Computed values

Compound; Space group; Theory; Theoretical bandgap energy [eV]
cubic Sc₆Zr₂C₆NH; Fm3̄m, no. 225; DFT (PBEsol); 0.0